First-principles data

compound & symmetry & case & theory & remark & result \\
\hline
rhombohedral Hf$_{15}$Y$_{12}$N$_{28}$ & R3m & - & r2SCAN meta-GGA & - & total magnetic moment per atom 0.0 μ_B/atom \\
AlCr$_{2}$C MAX phase & - & (0001) facet, no spin & DFT (PBEsol) & - & surface formation energy 2.6 J m-2 \\
AgAl12 & R-3 & - & r2SCAN meta-GGA & - & elastic shear modulus 40 GPa; modulus of elasticity 104 GPa \\
tetragonal La$_{8}$K$_{2}$O$_{8}$Te$_{5}$ & I4/mmm & - & r2SCAN meta-GGA & - & formation energy from the elements -3.0 eV per atom \\
orthorhombic Nb$_{3}$Ta$_{2}$O$_{12}$ & Pbcn & (100) facet & r2SCAN meta-GGA & - & hydrogen adsorption energy calculated with the r²SCAN functional -0.20 eV; chlorine adsorption energy calculated with the r²SCAN functional -1.82 eV; difference in adsorption energies (H minus Cl) at the r²SCAN level 1.62 eV \\
tetragonal Ti$_{5}$C$_{4}$N & I4/m & dilute Cu solute & r2SCAN meta-GGA & - & copper heat of solution 2.56 eV; ΔH$_{sol}$(Cu) at saturation 2.56 eV; Cu impurity relaxation volume Ω$_{rel}$ 11.0 Å3; solution enthalpy difference (at saturation minus from the element) 0.00 eV \\
rhombohedral ReSi$_{3}$P$_{3}$ & R3m & (10-17) facet & r2SCAN meta-GGA & may be polar & surface formation energy 1.2 J m-2 \\
orthorhombic AgCs$_{2}$Br$_{3}$ & Pnma & neutral Vac$_{Br}$, Br-rich & r2SCAN+rVV10 & - & formation energy E$_{f}$ 3.4 eV \\